Simulation summary

| Crystal | Symmetry | Case | Theory | Result |
|---|---|---|---|---|
| SbGaSeTe2 | R3m | - | vdW-DF-C09 | energy of formation -0.24 eV/atom |
| Lu6TeO12 | R-3 | using the Bi6TeO12 cell parameters | MS2 | mean electron mass 0.47 m_e |